According to transition-state theory on optB88-vdW//r2SCAN+rVV10, the reaction O-H* + HfCp(OMe)3 → O-Hf(C5H5)(OMe)2* + MeOH (HfCp(OMe)3 = (cyclopentadienyl)trimethoxohafnium) on β-Si3N4(0001) with 6.0 OH and 6.0 NH per nm² (1.50 nm² cell, gas at 10 Pa) (remark: not checked against measurements; the slab has a lower form) has a k_B T² d ln k_des/dT for the gaseous product at 250 °C of 0.58 eV and a log10[k_des(product) (s⁻¹)] at 250 °C of 11.9.

According to transition-state theory on HSE06-D3(BJ)//r2SCAN+rVV10, the reaction [C2H3O2]* + Ru(dmbd)(CO)3 → [C2H3O2]Ru(dmbd)(CO)2* + CO (Ru(dmbd)(CO)3 = tricarbonyl(2,3-dimethylbutadiene)ruthenium) at a full inhibitor layer of acetic acid (bound by AcOH + OH* → C2H3O2* + H2O; 3.4 per nm²) on amorphous SiO2 surface bearing 4.1 OH groups per nm² (A = 1.45 nm², P = 10 Pa) (remark: not checked against measurements; one patch of a glass that a learned potential made; the slab has a lower form; with estimated vibrations) has a k_B T² d ln k_des/dT for the gaseous product at 250 °C of 0.18 eV and a log10[k_des(product) (s⁻¹)] at 250 °C of 10.9.